{"formula": "amorphous SiO₂ film surface with an areal OH density of 4.1/nm²", "case": "NH3 adsorbed on a full inhibitor layer of (dimethylamino)trimethylsilane (bound by SiMe3(NMe2) + H* → SiC3H9* + C2H7N; 2.8 per nm²), 10 Pa gas pressure, 1.45 nm² cell", "xc": "transition-state theory on r2SCAN+rVV10", "remark": "this method missed its lab check on layers' densities and losses; one patch of a glass that a learned potential made; the slab has a lower form", "log10 of the equilibrium fractional coverage by the intact molecule, ignoring reactions (250 °C)": -7.8}